First-principles data

compound & symmetry & functional & result \\
\hline
orthorhombic Pd$_{6}$Se & Pnma & r2SCAN & mean interband contribution to Im ε between 800 and 2500 nm 43.0; volume-normalized absorption cross-section of a small spherical particle in water, averaged over λ = 700–1350 nm 4.9 μm² per μm³; volume-normalized absorption cross-section of a small spherical particle in water, averaged over λ = 400–700 nm 15.6 μm² per μm³ \\
tetragonal GeSiO$_{4}$ (100) surface & I$\bar{4}$ & r2SCAN & ionization potential (IP) 8.60 eV \\
orthorhombic RbTlTe & Pnma & r2SCAN+U & elastic shear modulus 5 GPa; modulus of elasticity 13 GPa \\
gamma-platinum dibismuthide & - & r2SCAN & spectral width of the hyperbolic region 0.00 eV; chroma 2; CIE 1976 lightness (L*) 84; red–green coordinate a* -1; b* value 1; minimum ħω_p over polarizations 3.00 eV \\
orthorhombic Ti$_{5}$P$_{3}$ & Pnma & r2SCAN & current spin polarization (I$_{maj}$ − I$_{min}$)/(I$_{maj}$ + I$_{min}$) 0.00 %; lowest plasma frequency ω$_{p}$ along any direction 1.66 eV; plasma frequency maximized over polarization directions 1.98 eV; ρλ 28.1 10⁻¹⁶ Ω m²; ρλ figure of merit along the optimum axis 23.5 10⁻¹⁶ Ω m²; ρλ along the worst axis 35.7 10⁻¹⁶ Ω m² \\
LiI & P63mc & r2SCAN's bands fitted to HSE06's (with spin-orbit coupling) & band gap used in the calculation (HSE06 with spin-orbit coupling) 5.12 eV \\
hexagonal YGaO$_{3}$ & P6$_{3}$cm & DD-r2SCANH with spin-orbit coupling & calculated energy band gap 5.88 eV \\
tetragonal Mg$_{2}$Cd$_{3}$Se$_{5}$ & I$\bar{4}$m2 & DD-r2SCANH with spin-orbit coupling & DD-r2SCANH minimum direct gap minus fundamental gap 0.00 eV \\